Simulation summary

When Be₂SnPbP₄ (I-4, #82) is calculated with PET-OMAD-S (machine-learned potential), the volume per atom is 20.0 A^3/atom.
We ran GGA-PBEsol on PbGe₁₂Si₃ (P3m1, #156) and found that its formation enthalpy is 0.08 eV/atom.
We ran LDA on BaSrZn₂Sn₂ (P-3m1, #164) and found that its density of states within about 0.2 eV of the Fermi energy is 0.264 states/eV per atom.
We ran MACE-MPA-0 (machine-learned potential) on Sn2Si (Imma) and found that its volume per atom is 29.4 A^3/atom.
We ran r²SCAN+D3(BJ) on Sc₆As₂PSe₃ (C2/m, #12) ([100] axis strained uniaxially by -1.2%) and found that its density of states within about 0.4 eV of the Fermi energy is 0.389 states/eV per atom, its ΔE vs. the undeformed cell is 1.422 meV per atom and its uniaxial stress (tension positive) is -1.944 GPa.
We ran r²SCAN+rVV10 on RhPdO2 (R-3m) and found that its density of states within about 0.2 eV of the Fermi energy is 0.139 states/eV per atom.
We ran HSE on In2Si2O7 (C2/m) and found that its calculated minimum direct band gap is 4.810 eV.
When Zn3PdAg (C2/c) (at 5 GPa) is calculated with PET-OMAD-S (machine-learned potential), the lowest Γ-point phonon frequency excluding acoustic modes (imaginary reported as negative) is 48.80 cm⁻¹.
We ran Stillinger-Weber (force field) on 8H-ZnS (P63mc) (-1.2% biaxial strain in the (10-10) plane) and found that its lowest Γ-point phonon frequency excluding acoustic modes (imaginary reported as negative) is 32.48 cm⁻¹.
When NbCuNi₆ (Cmmm, #65) is calculated with r²SCAN, the unit cell dimension a is 5.099 angstrom, the lattice parameter b is 7.003 angstrom, the c lattice constant is 5.103 angstrom, the D_calc is 9.269 g/cm3, the avg. NN distance rNN is 2.490 angstrom and the minimum distance from Nb to its nearest neighbors is 2.536 angstrom.
We ran GGA-PBEsol on MgZn₄O₅ (I4/mmm, #139) (biaxially strained by +1.5% in the (100) plane, cell otherwise fixed) and found that its ΔE vs. the undeformed cell is 5.168 meV per atom and its mean in-plane stress (negative in compression) is 5.889 GPa.
We ran MGGAC on Bi₂STeCl₂ (P3m1, #156) and found that its CBM effective mass is 0.53 m_e.
When Pb₂Ag₂SeTeF₂ (P4mm, #99) is calculated with TASK, the CBM effective mass is 0.82 m_e.
We ran PET-OMAD-S (machine-learned potential) on InGa3Al2N6 (P-4m2) and found that its formation enthalpy is -0.77 eV/atom.
When YScCu₂ (Fm-3m, #225) is calculated with GGA-PBEsol, the lowest Γ-point phonon frequency excluding acoustic modes (imaginary reported as negative) is 75.74 cm⁻¹.
We ran HSE on BaB2ZrO6 (R-3) and found that its calculated bandgap is 6.17 eV.
We ran EAM (force field) on TaCu₅ (P-62m, #189) and found that its lowest Γ-point phonon frequency excluding acoustic modes (imaginary reported as negative) is 101.0 cm⁻¹.
When PtPdTe₄ (P-3m1, #164) is calculated with GGA-PBEsol, the bulk modulus is 66 GPa.
We ran PET-OMAD-S (machine-learned potential) on RbRhSe₂ (R3m, #160) and found that its volume per atom is 23.4 A^3/atom.
When Ta₅Pt₃ (Cmmm, #65) is calculated with optB88-vdW, the formation enthalpy is -0.46 eV/atom.
We ran r²SCAN+SOC on Au₂Al (Cmc2₁, #36) and found that its volume per atom is 17.0 A^3/atom.
When In₃Sn (Pm-3m, #221) is calculated with HISS (remark: doubtful), the density of states within about 0.2 eV of the Fermi energy is 0.388 states/eV per atom and the average Fermi velocity is 10.94 10⁵ m/s.
When Fe (Fm-3m, #225) (under an applied pressure of 7.5 GPa) is calculated with LDA (remark: doubtful), the density of states within about 0.2 eV of the Fermi energy is 1.518 states/eV per atom, the average Fermi velocity is 3.986 10⁵ m/s, the Hill shear modulus is 210.8 GPa, the Hill Young's modulus EH is 533.4 GPa, the stiffness matrix element C11 is 547.9 GPa and the stiffness matrix element C12 is 293.3 GPa. In experiments on Fe (α bcc, Im-3m) at ambient pressure, the shear modulus is 82 GPa. In experiments on Fe (α, bcc, Im-3m) at ambient pressure, the Young's modulus is 207 GPa (298 K).
When CoAl₂Si (P6₃/mmc, #194) is calculated with SevenNet-l3i5 (machine-learned potential), the formation enthalpy is -0.49 eV/atom.
We ran r²SCAN0 on CsClF₂ (C2/m, #12) and found that its calculated minimum direct band gap is 6.850 eV.
We ran GGA-PBEsol on RbCdTlCl₆ (P312, #149) and found that its static dielectric constant ε0 is 7.3.
We ran r²SCAN+D3(BJ) on Hf₂TiSe₃S₃ (P1, #1) (under an applied pressure of 1.5 GPa) and found that its unit cell dimension a is 6.223 angstrom, its lattice parameter b is 6.231 angstrom, its c lattice constant is 6.848 angstrom, its D_calc is 6.224 g/cm3, its avg. NN distance rNN is 2.499 angstrom and its minimum distance from Se to its nearest neighbors is 2.562 angstrom.
When NbV₂B₆ (P6/mmm, #191) is calculated with WC, the density of states within about 0.2 eV of the Fermi energy is 0.422 states/eV per atom.
We ran r²SCAN on SrHfO₃ (R-3, #148) and found that its lowest Γ-point phonon frequency excluding acoustic modes (imaginary reported as negative) is 115.7 cm⁻¹, its one-third of the trace of the high-frequency dielectric tensor is 3.628, its mean long-wavelength refractive index is 1.905 and its Δn (ne − no) is -0.089.
When ZrMoNi₂Ge₄ (P4mm, #99) is calculated with GGA-PBEsol, the volume per atom is 14.8 A^3/atom.
When YGaN₂ (I-42d, #122) is calculated with LDA (remark: doubtful), the CBM effective mass is 0.61 m_e.
When Mg3Co2Ga (P4/mmm) is calculated with HSE (remark: doubtful: it relaxed to a cell whose proportions differ from the given one's by over 8%), the stiffness matrix element C13 is 49.71 GPa, the stiffness matrix element C33 is 84.99 GPa, the stiffness matrix element C44 is 56.60 GPa, the highest spin moment of any atom is 1.931 μ_B, the Poisson's ratio from the Hill-averaged bulk and shear moduli is 0.254 and the longitudinal sound speed in the polycrystalline material is 5.011 km/s.